DFT results

A Ta atom (bonded to 5 N at 2.17 to 2.27 Å and 1 Ta at 2.85 Å; 2.1 Å from the defect's centre; 4.5 Å into the electrode from the electrode's outer plane) at an N vacancy (4.4 Å into the electrode from the electrode's outer plane) in a stack of amorphous HfO2 capacitor with TaN(001) electrodes and 4.8 excess O atoms per nm² was studied in r²SCAN ΔSCF (remark: atoms' shifts narrowly missed their lab check; one small model of the interface; the stack has a lower, rebuilt form), where its Fermi-referenced Ta 4f binding energy of the solid minus the vacuum-referenced value for TaF5 gas equals -12.17 eV and its E_B(Ta 4f) − mean E_B(Ta 4f, defect-free electrode interior) equals -0.31 eV. Within r²SCAN ΔSCF on HSE06 geometries, a C atom (bonded to 3 Si at 1.78 to 1.79 Å; 0.0 Å from the defect's centre; 0.9 Å into the 4H-SiC from the interface at the C face (000-1) of 4H-SiC) at a C dangling bond (backed by three Si) (charge -1; 0.9 Å into the 4H-SiC from the interface at the C face (000-1) of 4H-SiC) in a stack of SiO2 on 4H-SiC(0001) and (000-1) (model 4) (remark: atoms' shifts narrowly missed their lab check; one small model of the interface) is found to have a C 1s core-level shift (CLS) referenced to the same atom in the defect-free cell of -2.35 eV. B19 WIr (lattice parameters b < a < c) was studied in r²SCAN + Boltzmann transport with electron-phonon scattering (remark: this method missed its lab check on Hall coefficients for a constant mean free path), where its normal Hall coefficient at 295 K (low field along a, negative for n-type conduction) equals 3.01 ×10⁻¹⁰ m³/C, its initial slope dρ_H/dB of the ordinary Hall resistivity for B ∥ b at 295 K (negative if electron-like) equals 3.63 ×10⁻¹⁰ m³/C, its ordinary Hall resistivity per unit field ρ_H/B at 295 K for weak B along c (negative for electron-like conduction) equals 2.21 ×10⁻¹⁰ m³/C, its low-field ordinary Hall constant at 295 K, averaged over field directions (positive if hole-like) equals 2.95 ×10⁻¹⁰ m³/C and its lattice-scattering-limited Hall mobility at 295 K based on averages over directions equals 25 cm²/Vs. NO* on the Ni-terminated δ-Ni2Si(100) surface (axes b < a < c) was studied in detailed balance with unit sticking on RPBE//rev-vdW-DF2 (remark: the same calculation in rev-vdW-DF2 missed its lab check on binding energies), where its log10(k_d/s⁻¹) for desorption at 200 °C equals -2.3, its log10(k_d/s⁻¹) for desorption at 300 °C equals 0.8 and its log10(k_d/s⁻¹) for desorption at 400 °C equals 3.0. An interstitial platinum atom (Pt_i) in diamond (carbon) (atoms exchanged with reservoirs of the pure elements) was studied in r²SCAN with HSE06 band edges (remark: a lower state may be missing; not converged with the cell's size; not checked against measurements), where its defect formation energy with E_F halfway between the VBM and CBM equals 23.20 eV and its stable charge state q at midgap E_F equals 0.00 e. Within r²SCAN, an interstitial manganese atom (Mn_i) in gallium(III) arsenide (GaAs) (remark: a lower state may be missing) is found to have a number of unpaired electrons (q = +2) of 5, a number of unpaired electrons (q = +1) of 4, an on-site magnetic moment of Mn in the +2 charge state, integrated over the PAW sphere of 4.09 μB and an on-site magnetic moment of Mn in the +1 charge state, integrated over the PAW sphere of 3.65 μB. the reaction AlH(N(CH3)3)* → Al(N(CH3)3)* + H* on Al/Sc-terminated Al3Sc(111) was studied in harmonic transition-state theory on rev-vdW-DF2 (remark: this method missed its lab check on barriers), where its log10 of the rate constant of the forward reaction in s⁻¹ at 200 °C equals 10.3, its log10 of the rate constant of the forward reaction in s⁻¹ at 300 °C equals 10.8, its log10 of the rate constant of the forward reaction in s⁻¹ at 400 °C equals 11.2 and its lg(k_rev/s⁻¹) at 300 °C, site-normalised, unit coverages equals 8.2. NH3-induced splitting of In(OH)2(H2O)-OIn(OH)2(H2O) (In2O3 model cluster) at its In–O bond under aqueous conditions (with 3 extra explicit water molecules and 1 M etchant, route where the new group first attaches to the metal) was studied in LC-ωPBE-D3(BJ)/SMD//B3LYP-D4 (remark: this method missed its lab check; includes the metal's uptake of water; the metal may hold too few waters; forms with a further bridge, which can be much lower, were left out), where its ΔG of the reactant complex vs. separated reactants (25 °C) equals -33.8 kJ/mol, its G_rel of the 1st TS (forming In–N bond, 25 °C, zero at separated reactants) equals -7.6 kJ/mol, its Gibbs energy with respect to the infinitely separated reactants of the intermediate with the bond intact and a new group other than water coordinated to the metal at 25 °C equals -59.0 kJ/mol, its ΔG of TS2 vs. separated reactants (In–O cleavage, 25 °C) equals -18.1 kJ/mol and its Gibbs free energy of the product complex relative to the separated reactants at 25 °C equals -29.0 kJ/mol. Within r²SCAN with HSE06 band edges, a tantalum dopant on a gallium site (Ta_Ga) in CuAu-I GaAlAs2 (ordered alloy) (remark: such peaks were too low in GaN) is found to have an emission peak energy for radiative electron capture in charge state +1 of 0.88 eV. Within r²SCAN + harmonic transition-state theory, V_O near the a-Al2O3/β-Ga2O3(-201) interface (1.1 Å into the β-Ga2O3 from interface 1, total charge +1, reaction: H in the O vacancy → the vacancy + H on a nearby anion) (remark: one path at one site in one model; the products have a lower arrangement; only H's modes are counted; no tunnelling; not checked against measurements) is found to have a k_H/k_D for the reverse reaction at 125 °C of 4.1 and a k_H/k_D for the reverse reaction at 400 °C of 2.4. HCOOH adsorbed at the bare (100) facet of MgO (coverage 0.71 per nm², reacted: split into CHO2 (on Mg) and H (on O), 1 O-H bond opened) was studied in r²SCAN+rVV10 (remark: other products may be lower), where its ΔE_ads, reactive, from the gas phase (exothermic < 0) equals -1.65 eV. rutile-type TiO2 ((001)-oriented single-domain I-4 film, biaxial misfit strain u_m = +3%, parent rutile axes ordered a ≤ b, 0 K, fixed-strain boundary conditions) was studied in GGA-PBEsol (remark: the same calculation in r2SCAN+rVV10 missed its lab check; undoped rutile TiO2 comes out much too soft), where its effective dielectric constant perpendicular to the film plane over a ±1 MV/cm field range equals 235, its through-thickness polarization induced by a 1 MV/cm field equals 20.73 μC cm⁻² and its out-of-plane W_st at 1 MV/cm equals 10.85 J/cm³. P21/c-phase Hf0.5Zr0.5O2 doped with germanium (3.12% of cations) and containing uncompensated oxygen vacancies (3.12% of oxygen sites) (fully relaxed Zr16Hf15GeO62 supercell, one special quasi-random structure) was studied in r²SCAN (remark: not checked against measurements), where its total energy difference with respect to the polar Pca2_1 polymorph equals -55.1 meV per formula unit. Within transition-state theory on ωB97M-V//r²SCAN+rVV10, the reaction O-H* + Ru(tmm)(CO)3 → O-Ru(CO)3(tmm·H)* (Ru(tmm)(CO)3 = tricarbonyl(trimethylenemethane)ruthenium) at a full inhibitor layer of ethanol (bound by EtOH + OH* → C2H5O* + H2O; 5.4 per nm²) on a-Al2O3 with an OH site density of 7.2 sites/nm² (supercell area 1.11 nm², p_gas = 10 Pa) (remark: not checked against measurements; from a constrained structure, not a true saddle; one patch of a glass that a learned potential made; the slab has a lower form; with estimated vibrations) is found to have a log10(k/s⁻¹) from the adsorbed state at 250 °C of -32.7. A Hf atom (bonded to 6 O at 1.95 to 2.43 Å; 5.9 Å into the amorphous HfO2 from the interface) in a stack of a-HfO2/a-InGaZn4O7 stack was studied in PBEsol ΔSCF on HSE06 geometries (remark: atoms' shifts narrowly missed their lab check; one small model of the interface; the frozen core made Hf's shifts 21% too large in test molecules), where its core-level shift (CLS) of Hf 4f from its mean binding energy at interior sites of the amorphous HfO2 equals 0.28 eV, its initial-state contribution to the Hf 4f core-level shift relative to the mean line inside the amorphous HfO2 equals 0.27 eV and its final-state term of ΔE_B(Hf 4f) relative to the mean line inside the a-HfO2 equals 0.01 eV. Vacancy-mediated lanthanum diffusion in orthorhombic titanium disilicide (TiSi2) [Fddd] (substitutional on the Si site, paired with V_Si, lattice parameters a < b < c) was studied in r²SCAN (remark: not checked against measurements; activation energies built on it missed their lab check), where its 3D migration barrier equals 2.10 eV and its highest saddle-point energy for solute jumps, relative to the most stable solute–vacancy pair equals 1.49 eV. An yttrium dopant on a silicon site (Y_Si) in alpha-quartz silicon dioxide (charge 0, spin 1/2, about C1 symmetry, nucleus: Si with 4 O at 1.60 to 1.67 Å, 1.67 Å from the atom with the most spin) was studied in PBEsol on HSE06 geometries (remark: the isotropic part lacks core polarization), where its ²⁹Si a_iso equals 34.3 MHz and its A_dip(²⁹Si) (A∥ = A_iso + 2A_dip) equals -0.85 MHz. Within transition-state theory on rev-vdW-DF2//r²SCAN+rVV10, RuO4 adsorbed on a full inhibitor layer of 1,2,4-triazole (bound by triazole → C2H2N3* + ½ H2; 5.6 per nm²) on bare (100) face of TiN (supercell area 1.78 nm², p_gas = 10 Pa) (remark: not checked against measurements; with estimated vibrations) is found to have a lg θ_eq for molecular adsorption at 250 °C, with no reactions considered of -8.4. A native germanium interstitial (Ge_i) in zinc-blende SiGe [F-43m] (ordered alloy, total magnetic moment 1 μB for q = +1 and 0 μB for q = 0, metastable configuration for q = +1) was studied in HISS (remark: one charge is never the lowest (negative U); the same atoms are lower as another defect; this method missed its lab check), where its trap level E_t − E_v (+/0) equals 0.33 eV and its trap depth E_c − E_t (+/0) equals 1.02 eV. Within PBE0-D3(BJ)//ωB97X-D3(BJ), the gas-phase dissociative electron attachment e⁻ + CuH(hfac) → Cu(hfac) + H⁻ (hfac: hexafluoroacetylacetonato) (remark: not checked against measurements) is found to have a thermodynamic threshold (T = 0 K) of 1.20 eV. Within DD-r²SCAN + one-dimensional multiphonon theory with HSE06 coupling, the hydrogen-tin pair (H_i–Sn_Si) in silicon (Si) (spin magnetic moments of 1 and 0 μB in charge states 0 and -1, respectively) (remark: one charge is never the lowest (negative U); from an extrapolated curve; other routes probably dominate; such values missed their lab check badly, and real capture can be far faster) is found to have a direct non-radiative multiphonon capture cross-section for holes at 300 K, defect initially in charge state -1 of 1.2e-23 cm². Ba-doped monoclinic HfO2 (P21/c) with Ba on 3.12% of cation sites and charge-compensating vacancies on 1.56% of O sites (fully relaxed Hf31BaO63 supercell, one special quasi-random structure) was studied in r²SCAN+rVV10 (remark: not checked against measurements), where its ε_∞ (mean) equals 4.57. Within B2GP-PLYP-D3(BJ)//ωB97X-D3(BJ), gaseous ZnMe2(py) (name: dimethyl(pyridine)zinc) (remark: not checked against measurements) is found to have an ionization energy without geometry relaxation of 8.33 eV, a first adiabatic ionization energy of 7.31 eV, an EA_adiab of 0.29 eV and a first VDE of the corresponding monoanion of 0.56 eV. The reaction Al(CH3)* + F* + Al(CH3)3(g) → Al(CH3)2* + AlF(CH3)2(g) at a top Al atom (originally bonded to 5 F) on α-AlF3 (11-20) surface (surface unit cell of 1.39 nm²) was studied in r²SCAN+rVV10 (remark: not checked against measurements; a state may be metastable), where its reaction energy ΔE for taking up the ligand equals 1.30 eV. Within PBE0-D3(BJ)/SMD//B3LYP-D4 with no outer waters, the aqueous conversion of [Mn(OH)3(H2O)]⁻ (distorted tetrahedral, sextet) to [Mn(OH)3]⁻ (trigonal planar, sextet) (atom balance closed with H2O(liq)) (remark: not checked against measurements) is found to have a Gibbs energy change under standard-state conditions at 25 °C of 7.7 kJ/mol. Within PBE0-D3(BJ)/SMD//B3LYP-D4 with 12 explicit outer waters, the acid–base equilibrium [Fe(C3H4N2)(H2O)5]³⁺ ⇌ H⁺ + [Fe(C3H4N2)(OH)(H2O)4]²⁺ in aqueous medium (ligand, in any protonation state: imidazole) (remark: the same calculation in ωB97M-V/SMD missed its lab check; the method's mean absolute error on like measurements is 2.2 log units; a structure keeps a stray imaginary mode) is found to have an ionisation constant pKa at 25 °C of 0.8. Within r²SCAN, a tungsten dopant on a lithium site (W_Li) in LiNbO3-type lithium tantalate (remark: the spin is unsure) is found to have a number of unpaired electrons (q = +5) of 0.0, a number of unpaired electrons (q = +4) of 1, a number of unpaired electrons (q = +3) of 2, a number of unpaired electrons (q = +2) of 3, a number of unpaired electrons (q = +1) of 2 and a number of unpaired electrons (q = -1) of 0.0. Within ωB97X-D3(BJ), gaseous La(NH2)3 (name: triamidolanthanum) is found to have a lanthanum–nitrogen distance (centre to ligand) of 2.316 Å and a N–La–N angle of 120 °. Within PBEsol on HSE06 geometries, a phosphorus dopant on a silicon site (P_Si) in β-silicon nitride (charge 0, spin 1/2, about C1 symmetry, nucleus: Si with 4 N at 1.73 Å, 4.9 Å from the atom with the most spin) (remark: this charge is never the stable one; the isotropic part lacks core polarization) is found to have a ²⁹Si a_iso of -43.3 MHz and an A_dip(²⁹Si) (A∥ = A_iso + 2A_dip) of -1.93 MHz. An aluminum dopant on a silicon site (Al_Si) in 3C-silicon carbide (1E20 defects/cc, defect charge -1, free-carrier scattering off) was studied in r²SCAN + T-matrix and Boltzmann transport (remark: this method missed its lab check on dopants that give free carriers; the defect's scattering is probably a little low), where its phononic thermal conductivity k_ph at 200 K equals 787 W m⁻¹ K⁻¹, its phononic thermal conductivity k_ph at 400 K equals 306 W m⁻¹ K⁻¹ and its phononic thermal conductivity k_ph at 600 K equals 191 W m⁻¹ K⁻¹. An O atom (bonded to 2 In and 1 Zn; 2.73 Å from the defect) at interstitial H (charge -1; as H on metal; nearest metals Zn at 1.6 Å, Zn at 2.6 Å, Ga at 2.7 Å, Zn at 3.1 Å and In at 3.1 Å) in amorphous InGaZnO4 of low density (5.24 g/cm³) was studied in r²SCAN (remark: such values missed their lab check; a learned potential made the glass; usually not the lowest form at this charge), where its C_Q(¹⁷O) equals 5.61 MHz and its EFG tensor asymmetry equals 0.88. Within PBE0-D3(BJ)/SMD//B3LYP-D4, the aqueous cleavage of the Ge-F bond of [GeF4-F]⁻ by water (helped by HF) (3 further explicit waters, etchant at 1 mol/L, associative path) (remark: this method missed its lab check) is found to have a ΔG of the reactant complex vs. separated reactants (25 °C) of 26.1 kJ/mol, a G_rel of the 1st TS (forming Ge–O bond, 25 °C, zero at separated reactants) of 34.5 kJ/mol, a Gibbs free energy of the intermediate (adduct) relative to the separated reactants at 25 °C of -12.6 kJ/mol, a G(TS2) − ΣG(isolated reactants) for Ge–F bond breaking with 4 H transfers at 25 °C of 44.1 kJ/mol and a Gibbs free energy of the product complex relative to the separated reactants at 25 °C of 25.3 kJ/mol.